Task: estimate the DFT (PBE) result for M-NbYO4 (010) (t_film = 16.6 Å).
Answer: electron affinity 3.74 eV

Task: estimate the DFT-LDA result for Al3Ga2As5 (11-20) [Cm] (t_film = 4.0 Å).
Answer: electron affinity 3.72 eV

Q: What does HSE06@PBE give for a nanosheet of NbOI2 [C2] (3-layer stack)?
A: The electron affinity is 3.81 eV.

Task: estimate the WC result for GaBP2 (11-20) [P3m1] (t_film = 8.8 Å).
Answer: electron affinity 4.30 eV

Task: estimate the r2SCAN meta-GGA result for a nanosheet of ZrHf2S2Se4.
Answer: electron affinity 5.10 eV

Task: estimate the revPBE+D3(BJ) result for Ca3SSe2 (11-20) [P-6m2] (t_film = 10.2 Å).
Answer: electron affinity 2.27 eV

Task: estimate the WC result for Zn2Mg3O5 (110) [I4/mmm] (t_film = 4.2 Å).
Answer: electron affinity 2.63 eV

Q: What does PBE+D3(BJ) give for a sheet of Janus SnSSe [P3m1] (3 layers) (remark: doubtful)?
A: The electron affinity is 5.71 eV.

Q: What does PBE+D3(BJ) give for a nanosheet of ZrHf2S4Se2 [C2/m] (2-layer stack)?
A: The electron affinity is 5.20 eV.

Q: What does TPSS give for a nanosheet of HfSeS?
A: The electron affinity is 5.15 eV.

Task: estimate the optB88-vdW result for t-ZrO2 (100) (t_film = 7.2 Å).
Answer: electron affinity 2.92 eV
Experimentally, ZrO2 (phase not stated) has an electron affinity of 2.07 eV.

Task: estimate the DFT (PBE) result for the (110) surface of KI [Pm-3m] (12.3 Å film).
Answer: electron affinity 2.00 eV
In experiments on KI (Fm-3m), the electron affinity is 1.1 eV.

Task: estimate the PBE+D4 result for the (001) surface of Li4NH [I41/a] (4.9 Å film).
Answer: electron affinity 1.28 eV

Q: What does RPBE give for KO4Br (001) [I41/a] (t_film = 6.5 Å)?
A: The electron affinity is 3.75 eV.

Q: What does HSE06@PBE give for Zn2MgO3 (010) [Imm2] (t_film = 14.7 Å)?
A: The electron affinity is 4.38 eV.

Q: What does DFT (PBE) give for rock salt ScN (001) (t_film = 9.0 Å)?
A: The electron affinity is 3.43 eV.